Calculated properties

compound, space group, method, result
Y3Au2Zn4, C2/m, r2SCAN, resistivity times mean free path along worst axis 17.0 ×10⁻¹⁶ Ω m²
TaRhSi, P21/m, r2SCAN, resistivity times mean free path along worst axis 64.5 ×10⁻¹⁶ Ω m²
Ba3RhAg, P21/m, r2SCAN, resistivity times mean free path along worst axis 66.3 ×10⁻¹⁶ Ω m²
Ni7Sb3, C2/m, r2SCAN, resistivity times mean free path along worst axis 21.1 ×10⁻¹⁶ Ω m²
MnNi5, Cm, r2SCAN, resistivity times mean free path along worst axis 11.2 ×10⁻¹⁶ Ω m²; spin polarisation of current 63 %
ScP2Se6, R3, r²SCAN+rVV10, resistivity times mean free path along worst axis 185 ×10⁻¹⁶ Ω m²; spin polarisation of current -94 %
Hf3Rh4As4, Pm, r2SCAN, resistivity times mean free path along worst axis 35.3 ×10⁻¹⁶ Ω m²
MgNiAu2, P4/mmm, r2SCAN, resistivity times mean free path along worst axis 26.8 ×10⁻¹⁶ Ω m²
Ba6IrCu2, Pnnm, r2SCAN, resistivity times mean free path along worst axis 58.4 ×10⁻¹⁶ Ω m²
Ac4Ir2S, R-3m, r²SCAN+rVV10, resistivity times mean free path along worst axis 536 ×10⁻¹⁶ Ω m²
Y2FeCoGe2C, Cm, r2SCAN, resistivity times mean free path along worst axis 47.4 ×10⁻¹⁶ Ω m²
MoIr2Si3, Pmc21, r2SCAN, resistivity times mean free path along worst axis 32.1 ×10⁻¹⁶ Ω m²